Sn2Ca2AsP, film with its surfaces parallel to the (110) planes, about 12 Å thick, with Y for the outermost Ca by DFT (PBEsol) → work function 3.81 eV
VTi3C2P2 [P3m1], (11-20) facet, 7.8 Å film by DFT (PBEsol) → work function 4.13 eV
BaAuSn, (11-20) film, about 12 Å thick, with Pb for the outermost Sn by DFT (PBEsol) → work function 3.54 eV
pyrite-type LiO2, (001) facet, 7.2 Å film by rev-vdW-DF2 → work function 5.69 eV
TlFeSe2 [C2/m], (100) surface, 15.4 Å film by r2SCAN meta-GGA (remark: not the ground state; doubtful) → work function 4.05 eV
Mg4RhNi [P4/mmm], (110) surface, 6.6 Å film by TM → work function 3.98 eV
Cu3NiCo3 [Imm2], (010) facet, 5.2 Å film by DFT (PBEsol) → work function 4.82 eV
Co2Rh3Ru [P3m1], (11-20) facet, 6.6 Å film by DFT (PBEsol) → work function 4.61 eV
fluorite-type Sn2Pt, (110) facet, 11.4 Å film by r²SCAN+SOC → work function 4.57 eV
RuWV [P4/nmm], (100) facet, 4.5 Å film by optB88-vdW → work function 3.82 eV
Ba2TiMnSe6, (10-10) film, about 12 Å thick by DFT-LDA (remark: not the ground state; doubtful) → work function 4.29 eV
SnAu2Sr3 [P4/mmm], (110) facet, 8.0 Å film by DFT (PBEsol) → work function 2.79 eV
Sn2GaY6 [P-62m], (10-10) facet, 7.1 Å film by r2SCAN meta-GGA → work function 3.08 eV
NbHf3CN2 [Imm2], (010) facet, 11.3 Å film by HSE06 hybrid DFT → work function 3.07 eV
Pd2IrTe6 [P-31m], (10-10) facet, 6.2 Å film by r2SCAN meta-GGA → work function 5.02 eV
CaTi2Ga4 [I4/mmm], (100) surface, 10.2 Å film by DFT-LDA → work function 4.61 eV